Relaxed structures from a DFT study of a Si dangling bond (backed by two Si and one Ge) near the interface of HfO2/SiO2 on Si0.75Ge0.25(001) strained to Si

They can include metastable forms and reference structures, such as a clean host or a free molecule. Learned potentials proposed many of the starting structures, and made any amorphous part.

A reaction's end (Ge22H6Hf33NO130Si100, net moment 1 μB), relaxed in HSE06:
292
Lattice="10.8885 0 0 0 10.8885 0 1.0626 -0.3853 38.1647" pbc="T T T"
O 2.841 2.757 0.098
O 8.311 8.131 0.149
Si 4.043 3.852 0.243
Si 9.474 9.264 0.221
Si 1.595 1.74 0.344
Si 1.996 7.061 0.307
Si 4.064 9.387 0.299
Si 7.203 6.98 0.419
Si 7.493 1.797 0.512
Si 9.127 3.56 0.513
Si 0.241 8.133 1.518
Si 8.508 0.044 1.649
Ge 2.822 0.052 1.564
Si 5.669 2.769 1.63
Si 3.063 5.503 1.647
Ge 5.582 8.175 1.647
Ge 0.06 2.746 1.777
Ge 8.296 5.385 1.753
Si 4.288 1.371 2.957
Ge 1.55 4.209 3.006
Si 9.806 6.785 2.976
Si 1.512 9.517 2.988
Ge 7.013 9.61 2.984
Si 4.328 6.797 3.124
Si 9.759 1.285 3.188
Si 6.906 4.087 3.152
Si 5.606 0.037 4.386
Ge 2.923 2.733 4.369
Si 8.339 2.708 4.436
Si 0.195 5.502 4.447
Si 2.907 8.195 4.38
Ge 8.397 8.154 4.359
Si 5.642 5.467 4.529
Si 0.25 10.837 4.484
Si 1.58 1.363 5.815
Si 6.966 1.363 5.761
Si 4.249 4.101 5.798
Si 9.726 4.091 5.788
Si 7.034 6.826 5.835
Si 1.561 6.85 5.763
Si 4.279 9.545 5.779
Si 9.734 9.514 5.786
Ge 8.345 -0.001 7.142
Si 2.96 0.039 7.174
Si 0.2 2.728 7.166
Ge 5.602 2.711 7.154
Ge 2.897 5.479 7.171
Si 8.403 5.468 7.178
Ge 11.064 8.143 7.179
Si 5.65 8.192 7.173
Si 9.727 1.365 8.528
Ge 6.987 4.118 8.546
Si 4.282 1.366 8.599
Si 1.532 4.101 8.555
Si 4.309 6.82 8.552
Si 9.716 6.794 8.606
Si 6.999 9.532 8.569
Ge 1.565 9.565 8.551
Si 5.679 0.02 9.939
Si 11.024 -0.001 9.907
Si 2.934 2.793 9.905
Si 5.622 5.47 9.944
Si 8.356 8.18 9.942
Ge 8.349 2.695 9.95
Si 11.088 5.444 9.953
Ge 2.959 8.175 9.967
Si 1.528 1.397 11.127
Si 9.695 4.108 11.282
Si 1.552 6.803 11.333
Si 6.985 6.821 11.281
Si 9.692 9.539 11.349
Si 4.373 9.556 11.306
Si 6.992 1.334 11.397
Si 4.296 4.118 11.354
Ge 2.937 0.098 12.491
Ge 11.036 2.65 12.541
Si 5.649 2.74 12.739
Si 2.97 5.536 12.707
Ge 8.328 5.466 12.671
Si 11.084 8.176 12.682
Si 8.343 -0.029 12.784
Ge 5.674 8.182 12.75
Ge 1.537 4.077 13.874
Si 1.631 9.596 13.872
Si 4.248 1.362 14.03
Si 9.753 1.313 14.072
Si 6.97 4.108 14.136
Si 9.732 6.827 14.064
Si 4.23 6.915 14.189
Ge 7.073 9.493 14.326
Si 2.612 2.509 15.205
Si 10.879 5.189 15.216
Si 4.999 10.353 15.16
Si 0.535 0.176 15.286
Si 8.677 2.969 15.294
Si 3.237 8.753 15.328
Si 5.836 5.755 15.431
Si 8.264 7.801 15.612
O 1.557 1.376 15.732
O 9.781 4.084 15.805
O 7.05 6.751 15.888
H 0.752 5.795 16.329
O 8.086 2.212 16.644
O 3.075 3.266 16.573
O 11.185 10.252 16.704
O 2.472 8.643 16.821
N 5.434 0.141 16.937
H 6.201 0.812 16.86
O 5.141 5.369 16.862
O 8.894 8.054 17.121
H 4.647 0.626 17.368
H 5.746 10.312 17.592
Si 1.271 9.361 17.66
Si 2.591 3.368 18.106
O 6.449 3.517 18.134
Si 7.86 2.724 18.163
O 1.07 3.954 18.235
O 10.049 5.907 18.18
Si 5.304 4.652 18.282
Si 9.792 7.496 18.356
O 11.216 8.258 18.376
O 9.228 3.461 18.633
O 2.7 1.884 18.733
O 3.814 4.214 18.783
Si 10.509 4.48 18.804
O 1.973 10.264 18.817
O 7.476 1.454 19.078
O 5.926 5.589 19.449
Si 2.056 0.747 19.674
O 9.015 7.745 19.788
O 11.444 1.261 20.038
O 6.644 10.067 20.098
Si 7.532 0.53 20.396
O 10.718 4.697 20.378
O 9.123 0.244 20.6
O 2.921 0.572 21.019
Si 6.375 5.191 20.957
Si 10.386 1.023 21.21
O 7.815 4.529 21.226
Si 9.194 7.981 21.383
Hf 5.992 8.789 21.459
O 5.271 4.166 21.591
O 6.377 6.659 21.665
O 7.058 1.195 21.775
O 3.236 5.758 21.827
O 10.352 8.938 21.779
O 10.021 2.404 22.05
Hf 9.702 4.456 21.985
O 4.149 8.222 22.015
O 9.306 6.567 22.226
O 7.848 8.562 22.193
O 2.85 3.145 22.326
O 1.554 7.708 22.307
Si 3.879 4.371 22.351
O 11.043 0.275 22.488
Si 3.014 7.191 22.525
O 5.412 10.252 22.732
Hf 3.13 1.036 22.933
O 11.267 4.798 23.307
Hf 0.697 9.233 23.29
O 2.596 9.956 23.437
Hf 7.572 6.634 23.49
Hf 6.576 0.845 23.68
O 4.888 1.931 23.727
O 1.579 1.819 23.875
O 3.833 4.602 24.005
O 6.464 5.009 23.982
Hf 10.432 1.541 24.108
O 8.847 4.863 24.104
O 8.398 1.981 24.151
O 3.349 7.217 24.197
O 5.875 7.611 24.201
Hf 1.837 3.829 24.334
Hf 4.439 9.198 24.292
O 11.458 7.826 24.818
Hf 10.419 6.03 24.889
O 8.725 7.439 24.942
O 10.636 10.611 24.891
O 6.218 10.157 25.048
Hf 5.035 5.917 25.147
O 3.709 0.326 25.224
Hf 7.49 3.606 25.173
O 10.999 3.059 25.416
O 1.371 5.482 25.61
O 6.57 1.675 25.68
Hf 4.532 2.184 25.866
O 2.709 3.003 26.046
O 5.577 4.004 26.084
Hf 2.151 7.313 26.171
O 3.705 8.772 26.186
O 6.694 6.264 26.483
O 3.749 6.023 26.664
O 8.605 9.764 26.678
O 9.784 5.994 26.764
Hf 6.823 -0.248 26.915
Hf 8.298 7.577 26.944
Hf 10.524 10.425 26.95
O 1.455 0.769 27.013
O 1.278 9.116 27.031
O 7.98 3.75 27.066
Hf 3.015 10.466 27.075
O 9.926 1.452 27.201
Hf 0.933 2.706 27.321
O 4.689 0.893 27.503
O 6.502 8.82 27.719
Hf 6.508 4.915 28.055
O 1.939 6.897 28.224
O 9.97 7.929 28.18
O 7.257 1.137 28.338
O 10.382 3.91 28.357
Hf 8.87 2.494 28.541
O 2.239 3.779 28.476
O 4.907 3.677 28.623
Hf 3.375 5.463 28.652
O 8.021 6.171 28.701
Hf 9.953 5.852 28.909
O 5.214 6.394 29.001
O 2.768 9.715 29.035
O 10.619 10.323 29.025
Hf 0.827 8.504 29.137
Hf 5.593 1.88 29.363
O 0.918 1.862 29.513
O 7.296 3.462 29.567
Hf 5.765 8.331 29.552
O 5.403 10.482 29.805
O 3.728 1.505 30.052
O 11.064 6.928 30.268
O 9.265 1.864 30.424
Hf 2.352 2.965 30.362
O 2.893 5.097 30.532
O 7.375 8.21 30.534
Hf 10.89 0.478 30.742
Hf 3.61 10.364 30.685
O 9.541 4.642 30.91
O 0.894 9.35 31.042
O 4.411 8.48 31.054
O 5.85 2.492 31.401
Hf 7.926 3.234 31.561
O 1.944 0.838 31.756
O 1.06 3.679 31.819
Si 10.58 4.487 32.127
Si 7.713 8.399 32.1
O 3.507 3.379 32.219
O 7.071 4.915 32.244
Hf 11.159 7.858 32.308
O 9.878 0.091 32.434
O 2.398 7.206 32.418
O 9.171 7.835 32.352
O 7.468 9.943 32.48
Hf 2.515 5.18 32.62
Si 4.827 2.592 32.672
O 7.811 1.695 32.786
O 11.241 5.803 32.771
O 6.507 7.582 32.914
O 3.209 9.832 32.856
O 4.249 1.108 33.024
Si 8.411 0.239 33.087
Si 2.74 0.467 33.148
O 4.732 5.946 33.101
Hf 4.054 7.945 33.127
O 9.77 3.576 33.232
Si 6.379 5.933 33.254
O 5.424 3.299 34.011
O 11.179 8.706 34.098
O 1.917 0.778 34.461
O 2.442 5.195 34.576
O 8.263 0.057 34.707
O 7.185 5.835 34.665
Si 9.981 3.42 34.895
O 3.417 7.6 34.976
O 11.507 2.872 35.233
O 8.792 2.485 35.418
O 9.625 4.895 35.432
O 9.26 7.448 35.407
O 3.484 2.517 35.488
Si 5.108 2.775 35.541
Si 10.752 8.124 35.533
Si 1.952 1.943 35.599
Si 8.484 6.046 35.63
Si 2.441 6.44 35.605
Si 7.804 1.226 35.722
O 6.194 1.551 35.659
O 11.824 6.967 35.876
O 5.439 3.759 36.797
O 10.81 9.187 36.787
O 1.864 1.244 37.053
O 2.842 5.868 37.072
O 7.867 5.976 37.125
O 8.113 0.771 37.227
H 5.781 9.575 37.258
H 10.673 3.603 37.352
O 4.009 7.912 37.987

A reaction's end (Ge22H6Hf33NO130Si100, net moment 1 μB), relaxed in HSE06:
292
Lattice="10.8885 0 0 0 10.8885 0 1.0626 -0.3853 38.1647" pbc="T T T"
O 2.858 2.749 0.15
Si 4.06 3.847 0.232
O 8.328 8.126 0.19
Si 9.492 9.258 0.199
Si 1.608 1.733 0.341
Si 2.013 7.05 0.278
Si 4.087 9.384 0.284
Si 7.217 6.971 0.405
Si 7.509 1.787 0.488
Si 9.149 3.551 0.498
Si 0.262 8.126 1.501
Ge 2.843 0.043 1.562
Si 8.529 0.039 1.638
Si 5.692 2.763 1.623
Si 3.079 5.499 1.637
Ge 5.599 8.17 1.643
Ge 8.313 5.371 1.746
Ge 0.071 2.738 1.783
Si 4.313 1.362 2.941
Ge 1.569 4.203 2.99
Si 9.827 6.775 2.952
Si 1.53 9.503 2.975
Ge 7.034 9.605 2.967
Si 6.926 4.075 3.144
Si 4.343 6.79 3.111
Si 9.773 1.273 3.182
Ge 8.417 8.142 4.346
Si 5.627 0.027 4.383
Ge 2.943 2.723 4.359
Si 8.357 2.697 4.433
Si 0.208 5.49 4.439
Si 2.922 8.184 4.374
Si 5.658 5.458 4.518
Si 0.27 10.824 4.473
Si 1.578 6.834 5.749
Si 6.989 1.35 5.754
Si 1.599 1.351 5.798
Si 4.269 4.089 5.781
Si 9.746 4.077 5.777
Si 7.054 6.814 5.817
Si 4.298 9.53 5.765
Si 9.754 9.499 5.769
Ge 8.369 -0.02 7.141
Ge 5.623 2.7 7.149
Si 2.979 0.026 7.161
Si 0.222 2.714 7.158
Ge 2.914 5.461 7.166
Si 8.421 5.454 7.167
Ge 11.078 8.126 7.172
Si 5.671 8.177 7.163
Si 9.752 1.35 8.518
Si 1.553 4.08 8.547
Ge 7.012 4.104 8.534
Si 4.333 6.799 8.535
Ge 1.584 9.549 8.528
Si 4.303 1.349 8.581
Si 9.733 6.775 8.593
Si 7.019 9.512 8.559
Si 5.701 0.008 9.93
Si 11.051 -0.021 9.909
Si 2.962 2.771 9.901
Si 5.644 5.449 9.949
Si 11.105 5.424 9.946
Si 8.37 8.156 9.941
Ge 8.368 2.674 9.952
Ge 2.974 8.155 9.951
Si 1.572 1.367 11.122
Si 9.71 4.093 11.274
Si 1.575 6.782 11.312
Si 6.995 6.806 11.286
Si 4.388 9.535 11.276
Si 9.709 9.516 11.336
Si 7.009 1.316 11.393
Si 4.325 4.087 11.353
Ge 2.977 0.08 12.522
Ge 11.066 2.627 12.541
Ge 8.335 5.438 12.707
Si 2.994 5.514 12.691
Si 11.105 8.149 12.666
Si 8.342 -0.066 12.78
Si 5.672 2.705 12.768
Ge 5.692 8.174 12.758
Ge 1.574 4.054 13.854
Si 1.657 9.553 13.859
Si 9.774 1.274 14.036
Si 4.308 1.304 14.088
Si 9.754 6.82 14.059
Si 6.989 4.064 14.178
Si 4.243 6.885 14.178
Ge 7.034 9.515 14.344
Si 2.638 2.484 15.226
Si 10.926 5.178 15.221
Si 0.551 0.138 15.278
Si 8.726 2.905 15.324
Si 3.262 8.737 15.35
Si 5.846 5.738 15.462
Si 5.049 10.398 15.462
Si 8.267 7.817 15.609
O 1.557 1.355 15.671
O 9.828 4.054 15.736
O 7.084 6.728 15.831
H 0.807 5.778 16.324
O 3.018 3.298 16.561
O 8.241 2.106 16.657
O 11.204 10.22 16.675
O 2.483 8.641 16.807
O 5.117 5.429 16.874
N 5.175 -0.046 17.098
O 8.924 8.074 17.077
H 5.668 0.781 17.395
Si 1.289 9.356 17.677
O 6.433 3.457 17.798
H 5.204 10.141 17.825
Si 7.848 2.712 18.123
Si 2.56 3.374 18.119
O 10.047 5.914 18.102
O 1.049 3.996 18.218
Si 5.329 4.571 18.232
Si 9.799 7.495 18.335
O 11.234 8.233 18.338
O 9.183 3.521 18.576
O 2.611 1.899 18.724
O 3.833 4.177 18.746
Si 10.479 4.505 18.799
O 1.945 10.269 18.821
O 7.406 1.592 19.164
O 6.068 5.328 19.43
H 5.402 7.98 19.44
Si 2.009 0.76 19.687
O 9.016 7.744 19.737
O 11.381 1.243 20.017
O 6.566 10.22 20.2
O 10.67 4.734 20.361
Si 7.47 0.632 20.474
O 9.06 0.307 20.615
O 2.85 0.602 21.032
Si 6.373 5.059 20.994
Hf 5.877 8.6 21.097
Si 10.347 1.04 21.222
O 7.81 4.426 21.308
Si 9.137 7.981 21.347
O 5.225 4.084 21.609
O 6.305 6.547 21.64
O 3.308 5.826 21.826
O 10.286 8.935 21.779
O 7.045 1.323 21.851
Hf 9.698 4.471 22.017
O 7.724 8.493 22.032
O 10.039 2.431 22.061
O 9.267 6.566 22.186
O 4.195 8.323 22.162
O 1.588 7.777 22.261
O 2.8 3.195 22.35
Si 3.857 4.397 22.38
O 10.984 0.275 22.492
Si 3.029 7.238 22.551
O 5.001 10.649 22.817
Hf 3.2 1.012 22.945
O 11.272 4.836 23.313
Hf 0.659 9.25 23.284
Hf 7.525 6.678 23.453
O 2.51 10.001 23.529
Hf 6.447 0.928 23.694
O 4.846 2.145 23.849
O 1.573 1.815 23.905
O 3.795 4.663 24.023
O 6.451 5.039 23.991
Hf 10.426 1.556 24.111
O 8.839 4.887 24.097
O 8.397 2.04 24.195
O 3.317 7.234 24.214
O 5.865 7.617 24.239
Hf 4.455 9.252 24.24
Hf 1.828 3.818 24.329
O 11.435 7.833 24.799
Hf 10.407 6.039 24.891
O 8.701 7.45 24.927
O 10.605 10.62 24.899
O 6.274 10.152 24.96
Hf 7.494 3.634 25.167
Hf 5.024 5.951 25.156
O 3.741 0.39 25.274
O 10.976 3.095 25.423
O 1.349 5.505 25.631
O 6.546 1.679 25.724
Hf 4.515 2.254 25.933
O 2.678 3.046 26.08
O 5.582 4.055 26.118
Hf 2.141 7.34 26.142
O 3.687 8.808 26.153
O 6.679 6.293 26.515
O 3.736 6.055 26.677
O 8.593 9.767 26.686
O 9.744 6.002 26.765
Hf 6.813 -0.223 26.858
Hf 8.277 7.588 26.923
Hf 10.513 10.438 26.937
O 1.438 0.788 27.025
O 1.257 9.128 27.026
Hf 3.013 10.487 27.05
O 7.966 3.754 27.079
O 9.917 1.464 27.204
Hf 0.91 2.727 27.304
O 4.684 0.891 27.552
O 6.459 8.856 27.708
Hf 6.482 4.914 28.051
O 1.917 6.91 28.225
O 9.957 7.93 28.181
O 7.254 1.111 28.343
O 10.359 3.914 28.372
Hf 8.844 2.494 28.527
O 2.206 3.802 28.495
O 4.884 3.645 28.612
Hf 3.344 5.487 28.638
O 8.002 6.164 28.721
Hf 9.93 5.864 28.889
O 5.19 6.396 29.013
O 2.765 9.705 29.02
O 10.606 10.329 29.032
Hf 0.817 8.512 29.118
Hf 5.579 1.844 29.355
O 0.911 1.868 29.545
Hf 5.748 8.342 29.53
O 7.267 3.444 29.574
O 5.381 10.481 29.849
O 3.711 1.497 30.084
O 11.042 6.941 30.278
O 9.244 1.86 30.431
Hf 2.353 2.972 30.354
O 2.894 5.113 30.543
O 7.358 8.227 30.527
Hf 10.876 0.485 30.732
Hf 3.571 10.352 30.677
O 9.521 4.626 30.942
O 0.916 9.354 31.038
O 4.393 8.467 31.058
O 5.846 2.47 31.421
Hf 7.91 3.221 31.541
O 1.934 0.831 31.786
O 1.063 3.687 31.826
Si 10.576 4.481 32.137
Si 7.702 8.413 32.087
O 3.505 3.386 32.231
O 7.072 4.906 32.258
Hf 11.15 7.854 32.269
O 9.876 0.083 32.442
O 2.386 7.209 32.428
O 9.161 7.857 32.358
O 7.452 9.953 32.489
Hf 2.505 5.182 32.598
Si 4.82 2.59 32.677
O 7.822 1.709 32.824
O 11.228 5.805 32.78
O 6.508 7.584 32.913
O 3.222 9.833 32.881
Si 8.41 0.241 33.082
O 4.237 1.128 33.094
O 4.734 5.946 33.112
Hf 4.056 7.945 33.098
Si 2.74 0.463 33.162
Si 6.379 5.937 33.245
O 9.801 3.565 33.267
O 5.422 3.305 34.022
O 11.193 8.689 34.092
O 1.921 0.767 34.489
O 2.436 5.184 34.576
O 8.271 0.048 34.714
O 7.191 5.841 34.668
Si 9.995 3.415 34.907
O 3.43 7.601 34.984
O 11.517 2.869 35.284
O 9.275 7.44 35.433
O 3.492 2.513 35.541
O 8.817 2.478 35.467
Si 5.114 2.772 35.533
O 9.63 4.883 35.469
Si 10.773 8.111 35.515
Si 1.961 1.936 35.606
Si 8.491 6.041 35.618
Si 2.455 6.438 35.58
Si 7.815 1.221 35.712
O 6.206 1.556 35.683
O 11.845 6.972 35.915
O 5.447 3.754 36.806
O 10.814 9.184 36.782
O 1.873 1.235 37.074
O 2.866 5.856 37.061
O 7.869 5.978 37.127
O 8.112 0.748 37.23
H 5.804 9.576 37.249
H 10.728 3.622 37.364
O 4.03 7.908 37.998
